Within DFT (PBE), a sulfur-for-antimony substitution (site 2 of 5) in AlB₄Sb₅ in #8 (1/15 substitution) is found to have a substitution energy E_sub of 1.01 eV.
A bromine-for-selenium substitution in WMoSeTe₃ in #156 (1/4 substitution) was studied in rev-vdW-DF2, where its substitution energy E_sub equals 0.75 eV.
Within r2SCAN+D3(BJ)-ATM, P substituting for S (3-fold site) in Sr2MgB2S6 in C2/m (1 in 18) (remark: doubtful: it includes the strain energy of another functional's geometry) is found to have a substitution energy E_sub of 2.56 eV.
Bi substituting for Te (site 3 of 6) in Hg2ZnTe3 in P1 (1 in 12) was studied in PET-OMAD-S (machine-learned potential), where its substitution energy E_sub equals 1.25 eV.